Computed values

With r2SCAN+rVV10, we obtain for the reaction MoCl5 → MoCl4* + Cl* at a full inhibitor layer of aniline (bound by aniline + OH* → C6H6N* + H2O; 4.2 per nm²), less one molecule per cell, on non-crystalline HfO2 with 6.7 surface OH groups per square nanometer (cell footprint 1.19 nm²) (remark: not checked against measurements; in the adsorbed product the ligand only bridges to the surface; one patch of a glass that a learned potential made) a ΔE_rxn (separated reactants → adsorbed products) of -1.26 eV.

With r2SCAN+rVV10, we obtain for layered hexagonal (held flat) AlN with Lu on 16.7% of the cation sites (clamped to the wurtzite phase's (0001) plane at -3% biaxial strain, one quasi-random Al40Lu8N48 cell) an average Bader charge per Al atom of 2.51 e, an average Bader charge per Lu atom of 1.92 e and an average Bader charge per N atom of -2.41 e.

With r2SCAN+rVV10, we obtain for a wurtzite-phase AlN (0001) layer between two grounded Hf (0001) contacts (8 cation planes thick, hcp Hf strained to fit the film, single domain, planes counted from the interface that the polarization points away from) (remark: not checked against measurements; an interface reacted) an out-of-plane polar cation–anion displacement δz in cation plane 1 of 3.55 Å, an out-of-plane polar cation–anion displacement δz in cation plane 2 of 0.58 Å, an out-of-plane polar cation–anion displacement δz in cation plane 3 of 0.60 Å, an out-of-plane polar cation–anion displacement δz in cation plane 4 of 0.59 Å, an out-of-plane polar cation–anion displacement δz in cation plane 5 of 0.59 Å and an out-of-plane polar cation–anion displacement δz in cation plane 6 of 0.59 Å.

With r²SCAN, we obtain for a Ga atom (bonded to 4 O at 1.83 to 1.91 Å) in amorphous oxide with a metal composition of In:Ga:Zn = 1:3:2 (undefected host, quenched structure no. 2) (remark: such values missed their lab check; a learned potential made the glass) a ⁷¹Ga C_Q of -14.8 MHz and a quadrupolar asymmetry of 0.58.

With r²SCAN, we obtain for the O atom (of those within 4 Å) whose 1s level changes most at an O vacancy holding one H (charge +1) in amorphous In-Ga-Zn oxide (In:Ga:Zn = 2:1:1) (remark: such values missed their lab check; a learned potential made the glass; some sites include a lasting rearrangement of the glass) a ¹⁷O NMR quadrupolar coupling magnitude abs(C_Q), averaged over the 4 sites with 3 O–In and 1 O–Ga bonds each of 2.39 MHz.

Calculations on the reaction O-[C5H13O2Si]* + MoOCl4 → O-MoOCl3* + [C5H13O2Si]Cl at a full inhibitor layer of trimethoxy(propyl)silane (bound by Si(nPr)(OMe)3 + H* → SiC5H13O2* + CH4O; 2.8 per nm²) on non-crystalline SiO2 with 4.1 surface OH groups per square nanometer (1.45 nm² periodic slab, gas held at 10 Pa) with transition-state theory on HSE06-D3(BJ)//r2SCAN+rVV10 (remark: not checked against measurements; one patch of a glass that a learned potential made; the slab has a lower form; with estimated vibrations) yield a log10(r_net / s⁻¹) per site at 250 °C, competing reactions neglected of -15.0, a log10(r_net / s⁻¹) per site at 400 °C, competing reactions neglected of -11.9 and a log10(r_net / s⁻¹) per site at 550 °C, competing reactions neglected of -9.9.

Calculations on an O atom (bonded to 1 In, 1 Ga and 1 Zn; 3.37 Å from the defect) at interstitial H (charge +1; as a hydroxyl; nearest metals Ga at 2.3 Å, In at 2.8 Å, In at 2.9 Å, In at 3.2 Å and In at 3.3 Å) in amorphous InGaZnO4 of low density (5.53 g/cm³) with LAK on r2SCAN geometries (remark: such values missed their lab check; a learned potential made the glass) yield a ¹⁷O quadrupole coupling constant (C_Q) of 3.84 MHz.

Calculations on an unsupported 12-cation-layer ZrO2 (112) slab cleaved from the tetragonal P42/nmc phase (indexing cell: 3.6 × 3.6 × 5.2 Å, adsorbates: none) with one-shot HSE06 on r2SCAN+rVV10 orbitals and geometries (remark: this method missed its lab check; the k-mesh can miss a band edge) yield a mean bulk-based ionization potential (IP) of the top and bottom surfaces of 7.80 eV.

Calculations on atomic Cl adsorbed on AlN(0001) where three quarters of the top Al atoms bear OH and one quarter bear H2O (θ = 1.00 nm⁻²) with HSE06-D3//r2SCAN+rVV10 (remark: not checked against measurements; the slab has an unscreened polarization field; the surface is metastable, as it has a lower form; a bond of the surface opens) yield an energy of adsorption, negative when adsorption is favorable of -0.70 eV and an adsorption energy referenced to half a gas-phase Cl2 molecule of 0.62 eV.

Calculations on the decomposition of adsorbed CHCHCH to adsorbed C2H2 and CH over Ni/Si-terminated NiSi(111) with 13.0 preadsorbed silicon atoms per square nanometer (1.16 nm² of surface per periodic cell) with harmonic transition-state theory on rev-vdW-DF2 (remark: this method missed its lab check on clean surfaces' barriers) yield a log10(k1/s⁻¹), forward step, T = 200 °C of -4.2, a log10(k1/s⁻¹), forward step, T = 300 °C of -1.2, a log10(k1/s⁻¹), forward step, T = 400 °C of 1.0 and a lg(k_rev/s⁻¹) at 300 °C, site-normalised, unit coverages of 0.5.

Calculations on an isolated neutral N–Lu atom pair (lowest unrestricted SCF solution located) with scalar-relativistic r2SCAN yield a mean-square total spin ⟨S²⟩ at a distance of 0.2 Å of 1.00, a mean-square total spin ⟨S²⟩ at a distance of 0.25 Å of 1.00, a mean-square total spin ⟨S²⟩ at a distance of 0.3 Å of 1.00, a mean-square total spin ⟨S²⟩ at a distance of 0.35 Å of 1.00, a mean-square total spin ⟨S²⟩ at a distance of 0.4 Å of 1.00 and a mean-square total spin ⟨S²⟩ at a distance of 0.45 Å of 1.00.

Calculations on the aqueous oxidation of the Si-Si bond of SiH2(OH)-Si(SiH3)(GeH3)2 (a cluster model of SiGe) by HO2⁻ (3 further explicit waters, etchant at 1 mol/L, multistep oxidation) with ωB97M-V/C-PCM//B3LYP-D4 (remark: this method missed its lab check; the change with temperature is unreliable) yield a log10 k (Eyring, per bond, k in s⁻¹, 80 °C, 1 M etchant) of 8.8.